Computed values

We ran r²SCAN on Sn substituting for Si at the (011) twin boundary in C54 TiSi2 (0.88 solute atoms per nm², with a the shortest axis and c the longest) and found that its shortest Sn–Si interatomic distance is 2.66 Å, its shortest Sn–Ti interatomic distance is 2.67 Å, its Sn solute Bader net charge is -0.35 e and its increase in normal expansion over the pure, solute-free grain boundary is 0.04 Å.